Simulation summary

With r²SCAN, we obtain for a (112̄1)-oriented surface of TiMnFe₄ (No. 164) a vacuum work function of 3.88 eV.